1. Cu2GaInSe4 (I-4, No. 82): HISS+SOC volume per atom 23 Å³ per atom